r²SCAN run on tetragonal ScZrPdIn in #99 finished: states at the Fermi level per eV per atom of its element (Sc 3d) = 0.65, states at the Fermi level per eV per atom of its element (Zr 4d) = 1.39, states at the Fermi level per eV per atom of its element (Pd 4d) = 0.25, states at the Fermi level per eV per atom of its element (In 5s) = 0.026, states at the Fermi level per eV per atom of its element (In 5p) = 0.21
r²SCAN run on hexagonal Y6RhSn2 in #189 finished: volume = 27.7 Å³/atom
r²SCAN run on orthorhombic caesium pentafluorotellurate(IV) in #62 finished: mean Bader basin volume (Cs) = 36.2 Å³, mean Bader basin volume (Te) = 15.9 Å³, mean Bader basin volume (F) = 16.4 Å³
r²SCAN+rVV10 run on orthorhombic Rb4H3Cl in #65 finished: volume = 29.1 Å³/atom
r²SCAN run on rhombohedral Ag7PdF12 in #148 finished: electrons per atom (filled shells, Ag 4d) = 9.8, band centre from the Fermi level (filled shells, Ag 4d) = -1.87 eV, electrons per atom (filled shells, Pd 4d) = 7.7, band centre from the Fermi level (filled shells, Pd 4d) = -4.50 eV, electrons per atom (filled shells, F 2p) = 5.6, band centre from the Fermi level (filled shells, F 2p) = -4.21 eV
r²SCAN run on Sc3Co2Si7 in Cmmm finished: mean interband ε2 from 800 to 2500 nm = 33
r²SCAN run on Mg4Pd2Ga5 in P2/m finished: shear modulus = 31.9 GPa, Young's modulus = 82.9 GPa, Poisson ratio = 0.30, density = 5.69 g/cm³, hydrostatic bulk modulus = 66.3 GPa, universal anisotropy index = 0.33
r²SCAN+rVV10 run on C16H6Cl2N4 in P21/c finished: hole mass (at 7° from a) = 1.6 m_e, hole mass (at 7° from the normal to the ab plane) = 7.7 m_e
r²SCAN+rVV10 run on KAlSe2 in C2/c finished: energy above hull = 34 meV/atom, cohesive energy = 3.83 eV/atom, density = 3.20 g/cm³
r²SCAN+rVV10 run on monoclinic Cs3Rb2TlBr6 in #12 finished: distance to the next valence band = 0.63 eV
r²SCAN run on tetragonal Fe5Rh in #123 finished: interband ε2 (3 eV) = 18, interband ε2 (5 eV) = 6.6
r²SCAN run on hexagonal CeReH9 in #194 finished: plasma frequency = 0.60 eV, rms Fermi velocity = 0.81 ×10⁵ m/s, resistivity times mean free path = 124 ×10⁻¹⁶ Ω m², lowest plasma frequency = 0.47 eV, highest plasma frequency = 0.80 eV, resistivity times mean free path along best axis = 75.2 ×10⁻¹⁶ Ω m²